formula	case	theory	remark	result
In-Ga-O in the amorphous phase (In:Ga at. ratio 3:1)	Ga atom (neighbours O at 1.86, 1.87, 1.97 and 2.01 Å; H at 1.69 Å; nearest metal In at 3.19 Å; 1.69 Å from the defect) at an O vacancy holding one H (charge +1; as H on metal; the missing O was bonded to 3 In and 1 Ga; nearest metals Ga at 1.8 Å, In at 2.2 Å, In at 2.3 Å, In at 2.8 Å and Ga at 3.4 Å)	r²SCAN ΔSCF	not checked against measurements; a learned potential made the glass; without the cell's charged background, about 0.2 eV higher per unit of positive charge	core-level Ga 2p binding-energy shift (relative to its element's mean in the defect-free film) -0.06 eV
β-Si3N4(0001) with NH2 at 6.0 × 10¹⁴ cm⁻² and NH at 6.0 × 10¹⁴ cm⁻²	reaction N-H* + P(NMe2)3 → N-P(NMe2)2* + HNMe2 (first ligand exchange), calculated in a cell of 1.50 square nanometers	HSE06-D3(BJ)//r²SCAN+rVV10 with a ωB97M-V cluster correction	r2SCAN+rVV10 missed its lab check on barriers	activation barrier (from the adsorbed state) 2.02 eV; transition-state energy (relative to the separated reactants) 1.35 eV; reverse barrier (from the adsorbed products) 2.33 eV; overall barrier (largest rise from any state to a later one, desorption included) 2.02 eV
silicon vacancy near the interface of HfO2/SiO2 on the (110) surface of Si	4.4 Å into the Si from interface 4, the lower (110) face of Si against SiO2, at a site bonded to 4 Si	HISS	one site in one model; a nearby site is lower; a lower state of another sort isn't counted; a broken-symmetry spin state; the same calculation in HSE06 missed its lab check	effective correlation energy U (charge +1) 0.52 eV; effective correlation energy U (charge 0) 0.88 eV; effective correlation energy U (charge -1) 0.43 eV
reaction CH3C(C)O* → CH3CC* + O* on Si-terminated MnP-type RhSi(011) (axes b < a < c) precovered with 15.2 Si per nm²	1.58 nm² of surface per periodic cell	RPBE//rev-vdW-DF2	the surface itself rearranges; the barrier may be too high, as the path starts above the reactants' lowest state	activation barrier from the adsorbed reactant 1.63 eV
amorphous SiO2 with 4.1 OH/nm²	reaction O-H* + O-GeH3* → (O)2GeH2* + H2 (later ligand exchange; following O-H* + Ge2H6 → O-GeH3* + GeH4; the grafted Ge is bonded to one O of the surface; GeH3 = germyl), cell cross-section 1.45 nm² parallel to the surface	RPBE//r²SCAN+rVV10	not checked against measurements; one patch of a glass that a learned potential made	reaction energy (to the separated products, at the best site found) 0.08 eV
wurtzite AlN	(Li_{Al} + Hf_{Al}) complex, most stable geometry for each charge state	DFT-HSE06	not checked against measurements	transition level above the valence band top at a hydrostatic volume change of -1.5% (+1/0) 0.690 eV; transition level above the valence band top at a hydrostatic volume change of +1.5% (+1/0) 0.717 eV; transition level above the valence band top at -2% biaxial strain in the (001) plane (+1/0) 0.877 eV; transition level above the valence band top at +2% biaxial strain in the (001) plane (+1/0) 0.542 eV; transition level above the valence band top at -1% strain under uniaxial stress along [100] in the most favourable orientation (+1/0) 0.730 eV; transition level above the valence band top at +1% strain under uniaxial stress along [100] in the most favourable orientation (+1/0) 0.666 eV
elementary step SiH3N(CH3)2* → SiH2N(CH3)2* + H* on Mo3Si(110) (Si termination) with PF3 pre-adsorbed at 3.7 per nm²	1.35 nm² of surface per periodic cell	optB88-vdW//rev-vdW-DF2	the same calculation in rev-vdW-DF2 missed its lab check on clean surfaces' barriers; the layer rearranges into a higher form than its reference, and a lower one may exist	activation barrier from the adsorbed reactant 0.13 eV; energy of the transition state relative to the gas-phase reactant -1.20 eV; energy of the transition state less that on the clean surface, both relative to the gas 0.77 eV
first transition state in the aqueous cleavage of the Si-O bond of Si(OSiH3)3-OSiH3 (a cluster model of SiO2) by HF with H3PO4	3 further explicit waters, etchant at 1 mol/L, its parts already together, associative path; at this point: Si-F forms and H transfer	B3LYP-D4/C-PCM	-	Si-O distance (bond to the leaving group) 1.709 Å; magnitude of the imaginary frequency 152 cm-1; Si-F distance (forming bond) 2.086 Å; angle between the forming bond and the bond to the leaving group 179 degrees
heavily doped CdTe (F-43m) with 1.56% substitution of Te by Br ([Br] = 2.3×10²⁰ cm⁻³)	neutral dopants in a periodic supercell, lattice constants fixed at the undoped r2SCAN+rVV10 values, without SOC	LAK on r²SCAN geometries	the same calculation in HSE06 missed its lab check	rise of the absorption edge (undoped host with as many electrons in rigid bands) 0.819 eV; optical effective mass (undoped host with as many electrons in rigid bands) 0.276 m_e; unscreened plasma energy (undoped host with as many electrons in rigid bands) 1.06 eV
H2O adsorbed on Al-terminated D023-ZrAl3(110)	-	rev-vdW-DF2	-	shortest bond from adsorbate O to surface Al 2.06 Å; longest O-H bond length within the adsorbate 0.99 Å
hydroxylated monoclinic ZrO2(-111), with 4.5 bridging OH per nm²	surface Zr atom (bonded to 6 O; 1.9 Å below the adsorbate-free surface's top heavy atom) beside reacted Ta(NMe2)5 (turned into C10H31N5Ta (with H from the slab, on O)), coverage 0.75 per nm²	r²SCAN ΔSCF on r²SCAN+rVV10 geometries	its lab check passed, but had no case like this; other products may be lower; less sure for a transition metal in a compound	core-level Zr 3d5/2 binding-energy shift (relative to the substrate's own line) 0.00 eV; initial-state part of the Zr 3d5/2 shift (relative to the substrate's own line) -0.03 eV; final-state (screening) part of the Zr 3d5/2 shift (relative to the substrate's own line) 0.03 eV
In-Zn-O in the amorphous phase (In:Zn at. ratio 1:3)	O atom (bonded to 4 Zn; 3.94 Å from the defect) at an O vacancy (charge 0; the missing O was bonded to 3 In and 1 Zn; nearest metals In at 1.8 Å, In at 2.0 Å, Zn at 2.5 Å, In at 2.7 Å and In at 3.5 Å)	HSE06 on r²SCAN geometries	such values missed their lab check; a learned potential made the glass; it may ionize in a larger cell	quadrupole coupling C_Q of ¹⁷O 2.39 MHz
amorphous 2:1:3 indium-gallium-zinc oxide	O atom (bonded to 2 In and 1 Ga; to 2 In, 1 Ga and 1 Zn without the defect; 2.74 Å from the defect) at an O vacancy (charge 0; the missing O was bonded to 1 Ga and 2 Zn; nearest metals Ga at 1.4 Å, Zn at 1.5 Å, Zn at 2.1 Å, Zn at 3.1 Å and In at 3.5 Å)	LAK on r²SCAN geometries	such values missed their lab check; a learned potential made the glass	quadrupole coupling C_Q of ¹⁷O 4.12 MHz
beta-Ga2O3	(V_{O} + S_{O}) complex, most stable geometry for each charge state	DFT-r2SCAN	not checked against measurements	lowest principal value of the elastic dipole (positive if it expands the crystal) (charge 0) 1.6 eV; middle principal value of the elastic dipole (positive if it expands the crystal) (charge 0) 7.6 eV; highest principal value of the elastic dipole (positive if it expands the crystal) (charge 0) 14.7 eV
amorphous 2:1:1 indium-gallium-zinc oxide	O atom (bonded to 4 In; 3.13 Å from the defect) at an O vacancy (charge +2; the missing O was bonded to 1 In and 2 Ga; nearest metals Ga at 1.7 Å, Ga at 2.2 Å, In at 2.3 Å, Zn at 3.1 Å and In at 3.3 Å)	DFT-r2SCAN	such values missed their lab check; a learned potential made the glass; includes a lasting rearrangement of the glass	quadrupole coupling C_Q of ¹⁷O -2.49 MHz; field-gradient asymmetry η 0.40
hafnon (HfSiO4)	(N_{O} + N_{O}) complex, most stable geometry for each charge state	DFT-HSE06	the pair may not be bound; not checked against measurements	lowest principal value of the elastic dipole (positive if it expands the crystal) (charge -2, Fermi level at the valence band top) 8.1 eV; middle principal value of the elastic dipole (positive if it expands the crystal) (charge -2, Fermi level at the valence band top) 9.3 eV; highest principal value of the elastic dipole (positive if it expands the crystal) (charge -2, Fermi level at the valence band top) 15.6 eV